With r2SCAN+rVV10, we obtain for substitutional iridium on the lead site in tetragonal PbTiO$_3$ in P4mm (site fraction 1/8) a net spin moment of the cell of 1 μB.

With DFT (LDA), we obtain for a neutral zinc vacancy (site 1 of 2) in ordered Cd$_{0.25}$Zn$_{0.75}$Se in Pmm2 (cell size N$_{atoms}$ = 32) (remark: doubtful: the moment doesn't fit the electron count, so bands are partly filled on this k-mesh) a net spin moment of the cell of 0.839 μB and a largest spin moment on one atom of 0.179 μB.

Calculations on substitutional arsenic on the sulfur site (site 6 of 8) in TiSn$_3$S$_8$ in P3m1 (site fraction 1/24) with DFT (LDA) (remark: doubtful: the moment doesn't fit the electron count, so bands are partly filled on this k-mesh) yield a net spin moment of the cell of 0.749 μB and a largest spin moment on one atom of 0.269 μB.

Calculations on substitutional lithium in rhombohedral graphite (C) (site fraction 1/50) with r2SCAN+rVV10 yield a net spin moment of the cell of 3 μB and a largest spin moment on one atom of 0.378 μB.